| formula | symmetry | system | theory | remark | result |
|---|---|---|---|---|---|
| cyclo[C(CHC)CHCHCHCHCH](ads) on Ru(0001) | - | - | rev-vdW-DF2 | - | shortest C-Ru distance (adsorbate C, surface Ru) 2.02 Å; length of the longest C-C bond within the adsorbed species 1.46 Å |
| GaN (gallium nitride) | - | complex formed by a boron dopant on a gallium site and a missing gallium atom, defect charge of -3 | r2SCAN meta-GGA | - | Bader atomic charge at a single N site (distance to defect centre: 1.1 Å) -1.80 e; mean Bader charge on 2 N atoms at 2.3 Å from the defect centre -1.71 e; mean Bader charge on 4 Ga atoms at 2.6 Å from the defect centre 1.60 e; mean Bader charge on 2 N atoms at 2.7 Å from the defect centre -1.58 e; Bader atomic charge at a single N site (distance to defect centre: 3.2 Å) -1.70 e; mean Bader charge on 3 Ga atoms at 3.5 Å from the defect centre 1.60 e |
| the reaction Ir(C2H4)2(acac)* → Ir(C2H4)(acac)* + C2H4* on Ir(211) | - | acac: acetylacetonate | harmonic transition-state theory on optB88-vdW//rev-vdW-DF2 | the same calculation in rev-vdW-DF2 missed its lab check on barriers; it probably has a faster way to split; DFT didn't follow the whole path | log10(kf/s⁻¹) at 200 °C 11.8; log10(kf/s⁻¹) at 300 °C 12.2; log10(kf/s⁻¹) at 400 °C 12.4; lg(k_rev/s⁻¹) at 300 °C, site-normalised, unit coverages -10.3; base-10 logarithm of the reactive sticking coefficient at 300 °C 0.0 |
| amorphous oxide with a metal composition of In:Ga:Zn = 2:3:1 | - | O atom (neighbours Ga at 1.84 Å (which has 4 O), Zn at 1.92 Å (4 O), Zn at 1.98 Å (4 O); 2.78 Å from the defect) at interstitial H (charge -1; as H on metal; nearest metals Zn at 1.6 Å, Ga at 2.6 Å, Ga at 2.7 Å, Ga at 3.1 Å and Ga at 3.1 Å) | LAK on r2SCAN geometries | such values missed their lab check; a learned potential made the glass; usually not the lowest form at this charge | ¹⁷O NMR quadrupolar coupling parameter C_Q 4.88 MHz; quadrupolar asymmetry parameter ηQ 0.13 |
| amorphous SiO2 surface bearing 4.1 OH groups per nm² | - | reaction O-H* + MoCl5 → O-MoCl4* + HCl at a full inhibitor layer of (tert-butyl)(dimethylamino)dimethylsilane (bound by SiMe2(tBu)(NMe2) + H* → SiC6H15* + C2H7N; 2.1 per nm²), 1.45 nm² of surface per supercell | optB88-vdW//r2SCAN+rVV10 | not checked against measurements; one patch of a glass that a learned potential made; the slab has a lower form | transition-state level, with the zero of energy at the separated reactants 0.53 eV; activation energy Ea referenced to the adsorbed state 1.48 eV; ΔE‡ shift of the TS level by the inhibitor (inhibited − uninhibited, best site on each) 1.15 eV; ΔEr for forming the adsorbed products from the non-interacting reactants 0.23 eV; reaction energy from the separated reactants to the separated products -0.17 eV |
| hexagonal Ti (titanium) | P63/mmc, #194 | fluorine interstitial, most favorable site, F 6-fold coordinated to Ti, μ_F referenced to HF consumed and H2 formed | PBEsol on rescaled r2SCAN geometries | not checked against measurements | solution energy E_sol excluding zero-point energy -0.75 eV; ZPE-corrected solution energy (ZPE from r2SCAN) -0.80 eV |
| Gd-doped wurtzite GaN with Gd on 33.3% of cation sites | - | (0001) film, +2% epitaxial strain, one Ga32Gd16N48 SQS supercell | r2SCAN meta-GGA | not checked against measurements | piezoelectric coupling coefficient kt^2 10.1 % |
| molybdenum (111) surface with adsorbed NH | - | slab area 1.2 × 10⁻¹⁴ cm² per cell | rev-vdW-DF2 | the surface itself rearranges | work function for an areal density of 17.5 adsorbates per nm² 3.79 eV; mean Bader charge per adsorbate at 17.5 per nm² -0.83 e; work function for an areal density of 19.1 adsorbates per nm² 3.33 eV; mean Bader charge per adsorbate at 19.1 per nm² -0.82 e |
| one Y atom on a perfect GaS monolayer without a substrate | - | - | rev-vdW-DF2 on r2SCAN+rVV10 geometries | not checked against measurements; a trap on the path costs more to leave; assumes that the spin changes freely | barrier to cross the sheet from its landing position 0.47 eV |
| amorphous oxide with a metal composition of In:Ga:Zn = 2:1:2 | - | O atom (neighbours Zn at 2.05 Å (which has 4 O), Zn at 2.06 Å (4 O), In at 2.13 Å (5 O), In at 2.38 Å (5 O); 2.29 Å from the defect) at an O vacancy holding one H (charge +1; as H on metal; the missing O was bonded to 3 In and 1 Ga; nearest metals Ga at 1.8 Å, In at 2.4 Å, In at 2.5 Å, In at 2.5 Å and Ga at 3.6 Å) | r2SCAN ΔSCF | not checked against measurements; a learned potential made the glass; without the cell's charged background, about 0.2 eV higher per unit of positive charge | core-electron binding energy shift ΔCEBE of O 1s from the O mean in the defect-free film 0.00 eV |
| Si substituting for Al at the Σ7 (321)[-111] symmetric tilt grain boundary in CsCl-type NiAl | - | one solute atom per 0.92 nm² | r2SCAN meta-GGA | not checked against measurements | free-surface minus interface segregation energy per solute atom (Rice-Wang, negative = embrittling), with the most stable site on either fracture surface 0.04 eV; change in work of separation per unit area (solute at its most stable site on either fracture surface) 0.01 J/m²; solute segregation energy to the free surface of NiAl, substitutional bulk reference, most favourable site on either fracture surface (negative favours segregation) -0.50 eV |
| gaseous SrMe | - | name: methylstrontium | ωB97M-V without VV10//ωB97X-D3(BJ) | not checked against measurements | average static electronic dipole polarizability 27.4 Å3 |